| formula | space group | theory | result | experiment |
|---|---|---|---|---|
| SrGeSn₂O₆ | Imm2, #44 | DFT-PBEsol | density 6.303 g/cm³; mean distance to the nearest neighbour 2.093 Å; lattice constant a 5.629 Å; lattice constant b 7.840 Å; lattice constant c 5.895 Å; mean distance from the Ge site to its 5 nearest neighbours 2.315 Å | - |
| WHfSe₂Te₂ | P3m1, #156 | r2SCAN+rVV10 | density 8.484 g/cm³; mean distance to the nearest neighbour 2.674 Å; lattice constant a 3.587 Å; lattice constant c 13.62 Å; mean distance from the Hf site to its 6 nearest neighbours 2.748 Å | - |
| Ta₃ZrSiGe₃Te₄ | Cm, #8 | r2SCAN+D3(BJ) | density 8.793 g/cm³; mean distance to the nearest neighbour 2.705 Å; lattice constant a 7.225 Å; lattice constant b 7.225 Å; lattice constant c 10.69 Å; β of the conventional cell 109.7 ° | - |
| Zn₄Pt₆MoNb | I4/mmm, #139 | DFT-r2SCAN | density 15.29 g/cm³; mean distance to the nearest neighbour 2.696 Å; lattice constant a 3.987 Å; lattice constant c 22.14 Å; mean distance from Mo to its 12 nearest neighbours 2.797 Å; mean distance from Nb to its 12 nearest neighbours 2.797 Å | - |
| W₂GeC | P6₃/mmc, #194 | DFT-r2SCAN | density 14.11 g/cm³; mean distance to the nearest neighbour 2.272 Å; lattice constant a 3.174 Å; lattice constant c 12.20 Å; mean distance from the W site to its 3 nearest neighbours 2.138 Å | - |
| Ag2AuSn2 | P3m1 | DFT-r2SCAN | density 9.756 g/cm³; mean distance to the nearest neighbour 2.813 Å; lattice constant a 4.611 Å; lattice constant c 6.010 Å; mean distance from the Ag site to its 11 nearest neighbours 3.055 Å | - |
| Cd4Se3S | Amm2 | DFT-r2SCAN | density 5.080 g/cm³; mean distance to the nearest neighbour 2.595 Å; lattice constant a 4.327 Å; lattice constant b 10.50 Å; lattice constant c 10.34 Å; mean distance from S to its 4 nearest neighbours 2.571 Å | - |
| Hg₄Na₄Te₃Se | Cm, #8 | DFT-r2SCAN | density 5.805 g/cm³; mean distance to the nearest neighbour 2.731 Å; lattice constant a 18.85 Å; lattice constant b 5.657 Å; lattice constant c 7.848 Å; β of the conventional cell 112.0 ° | - |
| C₃Si₂ | Imm2, #44 | DFT-r2SCAN | density 3.213 g/cm³; mean distance to the nearest neighbour 1.765 Å; lattice constant a 2.861 Å; lattice constant b 2.962 Å; lattice constant c 22.49 Å; mean distance from the C site to its 4 nearest neighbours 1.772 Å | - |
| Fe2RuCd3 | P4/mmm | DFT-PBEsol | density 9.812 g/cm³; mean distance to the nearest neighbour 2.724 Å; lattice constant a 3.277 Å; lattice constant c 8.668 Å; mean distance from the Cd site to its first shell of neighbours 2.872 Å | - |
| Sn₃GeTe₄ | P3m1, #156 | r2SCAN+rVV10 | density 5.660 g/cm³; mean distance to the nearest neighbour 2.847 Å; lattice constant a 8.248 Å; lattice constant c 4.676 Å; mean distance from Ge to its 3 nearest neighbours 2.765 Å; mean distance from Sn to its 3 nearest neighbours 2.943 Å | - |
| GaCsPH | P3m1, #156 | DFT-r2SCAN | density 4.232 g/cm³; mean distance to the nearest neighbour 2.113 Å; lattice constant a 3.999 Å; lattice constant c 6.648 Å; mean distance from the Cs site to its 3 nearest neighbours 2.793 Å | - |
| Ce2O2Te | P-3m1 | DFT-PBEsol | density 7.219 g/cm³; mean distance to the nearest neighbour 2.494 Å; lattice constant a 3.986 Å; lattice constant c 7.352 Å; mean distance from the Ce site to its 4 nearest neighbours 2.355 Å | - |
| CdSiN₂ | I4̄m2, #119 | DFT-r2SCAN | density 3.645 g/cm³; mean distance to the nearest neighbour 1.748 Å; lattice constant a 3.683 Å; lattice constant c 11.32 Å; mean distance from the Si site to its 2 nearest neighbours 1.591 Å | - |
| Al₂Ru₃Si | P4/mmm, #123 | DFT-r2SCAN | density 8.268 g/cm³; mean distance to the nearest neighbour 2.533 Å; lattice constant a 2.949 Å; lattice constant c 8.897 Å; mean distance from the Ru site to its first shell of neighbours 2.686 Å | - |
| vacancy-ordered double perovskite TiCs₂Cl₆ | - | DFT-r2SCAN | density 3.160 g/cm³; mean distance to the nearest neighbour 2.646 Å; lattice constant a 10.34 Å; mean distance from Cs to its 12 nearest neighbours 3.664 Å | density = 3.28 g/cm³ (298 K), a = 10.22 Å (K2PtCl6 type) |
| Ga₂Ag₂SeSTe₂ | P1, #1 | DFT-HSE06 | density 5.561 g/cm³; mean distance to the nearest neighbour 2.472 Å; lattice constant a 6.115 Å; lattice constant b 6.172 Å; lattice constant c 7.047 Å; mean distance from the Ga site to its 4 nearest neighbours 2.501 Å | - |
| AuS2 | Pa-3 | DFT-r2SCAN | density 7.361 g/cm³; mean distance to the nearest neighbour 2.213 Å; lattice constant a 6.176 Å; mean distance from the Au site to its 6 nearest neighbours 2.640 Å | - |
| Zr₃N₄ | C2/m, #12 | DFT-r2SCAN | density 5.748 g/cm³; lattice constant b 3.244 Å; β of the conventional cell 105.9 ° | Zr3N4 (cubic (c-Zr3N4), I-43d): density = 7.15 g/cm³ |
| ScGaAu2O6 | P2/m | DFT-r2SCAN | density 8.243 g/cm³; mean distance to the nearest neighbour 1.985 Å; lattice constant a 6.307 Å; lattice constant b 3.067 Å; lattice constant c 6.464 Å; β of the conventional cell 103.1 ° | - |
| Ti₂HfSc₃P₆ | C2/m, #12 | DFT-r2SCAN | density 4.724 g/cm³; mean distance to the nearest neighbour 2.560 Å; lattice constant a 6.332 Å; lattice constant b 10.96 Å; lattice constant c 6.385 Å; β of the conventional cell 109.4 ° | - |
| MgRuGe2O6 | C2/m | DFT-PBEsol | density 5.582 g/cm³; mean distance to the nearest neighbour 1.881 Å; lattice constant a 9.775 Å; lattice constant b 5.187 Å; lattice constant c 4.726 Å; β of the conventional cell 114.5 ° | - |
| SrCu3Ag2 | Imm2 | DFT-r2SCAN | density 7.522 g/cm³; mean distance to the nearest neighbour 2.657 Å; lattice constant a 4.976 Å; lattice constant b 5.755 Å; lattice constant c 7.617 Å; mean distance from Ag to its 6 nearest neighbours 2.738 Å | - |
| Be₃ZnMg₂As₃H₃ | R3, #146 | DFT-PBEsol | density 4.006 g/cm³; mean distance to the nearest neighbour 1.824 Å; lattice constant a 6.342 Å; lattice constant c 13.16 Å; mean distance from Mg to its 3 nearest neighbours 2.127 Å; mean distance from Zn to its 3 nearest neighbours 2.247 Å | - |
| ZnGeAs₂ | R3m, #160 | DFT-PBEsol | density 5.303 g/cm³; mean distance to the nearest neighbour 2.414 Å; lattice constant a 4.010 Å; lattice constant c 19.42 Å; mean distance from the Ge site to its 4 nearest neighbours 2.498 Å | ZnGeAs2 (chalcopyrite, I-42d): density = 5.32 g/cm³ |
| LaAu4Zn | F-43m | DFT-r2SCAN | density 13.39 g/cm³; mean distance to the nearest neighbour 2.940 Å; lattice constant a 7.896 Å; mean distance from the Au site to its 6 nearest neighbours 2.792 Å | - |
| Ca₂SrBaP₂O | I4mm, #107 | DFT-HSE06 | density 3.692 g/cm³; mean distance to the nearest neighbour 2.667 Å; lattice constant a 4.600 Å; lattice constant c 16.29 Å; mean distance from the P site to its 9 nearest neighbours 3.222 Å | - |
| Co₇Ge | Fm3̄m, #225 | DFT-r2SCAN | density 9.012 g/cm³; mean distance to the nearest neighbour 2.509 Å; lattice constant a 7.098 Å; mean distance from the Co site to its 12 nearest neighbours 2.509 Å | - |
| CsCu | Pm-3m | DFT-r2SCAN | density 4.091 g/cm³; mean distance to the nearest neighbour 3.728 Å; lattice constant a 4.304 Å; mean distance from the Cu site to its 8 nearest neighbours 3.728 Å | - |
| ZnMg₃Se₄ | R3̄m, #166 | DFT-PBEsol | density 4.769 g/cm³; mean distance to the nearest neighbour 2.692 Å; lattice constant a 3.824 Å; lattice constant c 37.47 Å; mean distance from the Se site to its 6 nearest neighbours 2.704 Å | - |
| Ta₂C | R3̄m, #166 | DFT-r2SCAN | density 14.87 g/cm³; mean distance to the nearest neighbour 2.176 Å; lattice constant a 3.106 Å; lattice constant c 14.99 Å; mean distance from the Ta site to its 3 nearest neighbours 2.176 Å | Ta2C (P-3m1): density = 14.9 g/cm³ (X-ray density) |
| Zr2TiAg | P42/mmc | DFT-r2SCAN | density 7.060 g/cm³; mean distance to the nearest neighbour 2.762 Å; lattice constant a 5.424 Å; lattice constant c 5.407 Å; mean distance from the Ag site to its 12 nearest neighbours 3.029 Å | - |